* a-Hf-Ti-O (cation ratio Hf:Ti = 91:9): r2SCAN+rVV10 (remark: a learned potential made the glass) density 8.885 g/cm³, Young's modulus 150.444 GPa, mean coordination of the cations 6.273, mean bond length 2.086 Å, formation energy -3.689 eV/atom
* amorphous La73Si27 oxide: r2SCAN+rVV10 (remark: a learned potential made the glass) density 5.505 g/cm³, Young's modulus 76.059 GPa, mean coordination of the cations 6.239, mean bond length 2.353 Å, formation energy -3.580 eV/atom